{"formula": "barium strontium vanadium oxide BaSrV2O7", "sg": "#5", "xc": "vdW-DF-C09", "remark": "doubtful: the cell and its end members may not have kept one structure", "energy relative to the composition-weighted average of Sr2V2O7 and Ba2V2O7 in their C2/m forms [meV/atom]": -2.182}